PBEsol on HSE06 geometries run on cubic diamond (carbon), Al(C)-N(C) associate, charge -1, spin 1/2, about Cs symmetry, nucleus: C with 3 C at 1.49 to 1.50 Å, with the most spin finished: ¹³C Fermi contact term a = 141 MHz, dipolar part of the ¹³C hyperfine interaction, (A∥ − A_iso)/2 = 53.6 MHz, atomic spin population (Voronoi partitioning) = 0.452 electrons
r2SCAN on HSE06 geometries run on 4H-silicon carbide in P63mc, Be(Si)-F(i) associate, 4H polytype, charge 0, spin 1/2, on the hexagonal site of Si, about Cs symmetry, nucleus: C with 4 Si at 1.88 to 1.89 Å, 2.84 Å from the atom with the most spin (remark: in a test radical the isotropic part was over 25% off the all-electron value) finished: ¹³C Fermi contact term a = 25.9 MHz, dipolar part of the ¹³C hyperfine interaction, (A∥ − A_iso)/2 = 6.27 MHz